* Sr₂CaPd₄Sb₃ in No. 115, V_Sb⁰ center (5-fold site), 30-atom simulation cell: HSE DOS near E_F (about ±0.4 eV) 0.345 states/eV per atom
* MgPt₂Zn₂Ga₂ in No. 166: rev-vdW-DF2 DOS near E_F (about ±0.4 eV) 0.272 states/eV per atom
* MgYAlGe2 in P3m1: r²SCAN DOS near E_F (about ±0.4 eV) 0.128 states/eV per atom
* Hf3Ta4C7 in P-1, Sc substituting for Hf (site 2 of 2), 1 in 6: r²SCAN DOS near E_F (about ±0.4 eV) 0.249 states/eV per atom
* Ni2CuZn5 in I4/mmm: GGA-PBEsol DOS near E_F (about ±0.4 eV) 0.397 states/eV per atom
* Sr₂Cu₃O₅ in No. 65, N_O center (site 2 of 3), 1 of 20 replaced: GGA-PBEsol DOS near E_F (about ±0.4 eV) 0.321 states/eV per atom
* Y₄Ni₂InSn₄ in No. 2, V_Sn⁰ center (3-fold site), 33-atom simulation cell: SOGGA11 DOS near E_F (about ±0.4 eV) 0.524 states/eV per atom
* Ru₄Al₃B₂ in No. 123, V_Al⁰ center (next to 4 Al, 2 B and 8 Ru), 36-atom simulation cell: r²SCAN+D3(BJ)-ATM DOS near E_F (about ±0.4 eV) 0.373 states/eV per atom
* PtPd₉Au₂ in No. 123: HISS DOS near E_F (about ±0.4 eV) 0.904 states/eV per atom
* Ge₃C₂ in No. 119, In_Ge center (site 1 of 4), 3.33% In-doped: GFN1-xTB (tight binding) DOS near E_F (about ±0.4 eV) 0.088 states/eV per atom
* BaIrNiCu in No. 160, Ag_Ir center, 1 of 8 replaced: r²SCAN DOS near E_F (about ±0.4 eV) 0.696 states/eV per atom
* ordered TiTa₀.₅Nb₀.₅Al₆ in No. 123, Hg_Al center (next to 8 Al and 4 Nb), 8.33% Hg-doped: r²SCAN+SOC DOS near E_F (about ±0.4 eV) 0.400 states/eV per atom
* IrCoGa₂ in No. 225, Pd_Ir center, 1 of 8 replaced: BEEF-vdW DOS near E_F (about ±0.4 eV) 0.472 states/eV per atom, electron spin polarization in an energy window around E_F 18.01 %, maximum local spin moment 0.428 μ_B
* Mn₂TiCrTe₆ in No. 146: HSE DOS near E_F (about ±0.4 eV) 0.387 states/eV per atom, electron spin polarization in an energy window around E_F 14.89 %, maximum local spin moment 4.522 μ_B
* SrCa₂YSe₄ in No. 10, Y_Ca⁰ center (site 1 of 2), 32-atom simulation cell: MS-B86bl DOS near E_F (about ±0.4 eV) 0.273 states/eV per atom
* HfTaSSe₃ in No. 156, Taᵢ⁰ center, 24-atom simulation cell: HSE06+D3(BJ) DOS near E_F (about ±0.4 eV) 0.349 states/eV per atom
* Co3Ni5 in P2/m: HSE DOS near E_F (about ±0.4 eV) 0.314 states/eV per atom, electron spin polarization in an energy window around E_F -32.28 %, maximum local spin moment 2.105 μ_B
* MoSi2-type Ti2Pd in I4/mmm, In substituting for Ti, 1 in 18: r²SCAN+D3(BJ)+SOC DOS near E_F (about ±0.4 eV) 0.764 states/eV per atom
* UReB3 in P63/mmc, Y substituting for U, 1 in 6: HISS DOS near E_F (about ±0.4 eV) 0.219 states/eV per atom
* LaAg₅ in No. 216, Bᵢ⁰ center, 24-atom simulation cell: GGA-PBEsol DOS near E_F (about ±0.4 eV) 0.457 states/eV per atom
* Zr₅Sn₃S in No. 193, Snᵢ⁰ center, 36-atom simulation cell: r²SCAN (remark: doubtful: the average over energy may be far from the value at the Fermi level itself, and can even change the other way) DOS near E_F (about ±0.4 eV) 0.444 states/eV per atom
* ordered Hf₀.₂₅Ti₀.₇₅MoC₂ in No. 10: r²SCAN+SOC DOS near E_F (about ±0.4 eV) 0.321 states/eV per atom
* Ca₅As₃ in No. 193, Sr_Ca center (14-fold site), 1 of 20 replaced: vdW-DF-cx DOS near E_F (about ±0.4 eV) 0.233 states/eV per atom
* TaFePd14 in P4/mmm: r²SCAN+rVV10 DOS near E_F (about ±0.4 eV) 0.889 states/eV per atom, electron spin polarization in an energy window around E_F -14.56 %, maximum local spin moment 3.605 μ_B
* Pt2Al3 in P-3m1, Zn substituting for Pt, 8.33% Zn: rMS-RPBEl DOS near E_F (about ±0.4 eV) 0.189 states/eV per atom
* ordered MnAl₀.₇₅Ga₂.₂₅ in No. 10: r²SCAN DOS near E_F (about ±0.4 eV) 0.192 states/eV per atom, electron spin polarization in an energy window around E_F 17.28 %, maximum local spin moment 1.177 μ_B
* tantalum(IV) sulfide in No. 166, In_Ta center, 1 of 8 replaced: rVV10 DOS near E_F (about ±0.4 eV) 0.443 states/eV per atom
* Si₈CGe₇ in No. 6, Ga_Si center (site 4 of 8), 6.25% Ga-doped: r²SCAN DOS near E_F (about ±0.4 eV) 0.125 states/eV per atom
* GeSiC in I-4m2, As substituting for Si, 1 in 10: r²SCAN+SOC DOS near E_F (about ±0.4 eV) 0.128 states/eV per atom
* Mo2Al2B7C in P1, middle pair: SG4 DOS near E_F (about ±0.4 eV) 0.269 states/eV per atom
* ordered YAs₀.₅P₀.₂₅Sb₀.₂₅ in No. 65: HSE DOS near E_F (about ±0.4 eV) 0.078 states/eV per atom
* L12 VPd₃, Mg_Pd center, 1 of 24 replaced: GGA-PBEsol DOS near E_F (about ±0.4 eV) 0.984 states/eV per atom, electron spin polarization in an energy window around E_F 79.15 %, maximum local spin moment 1.438 μ_B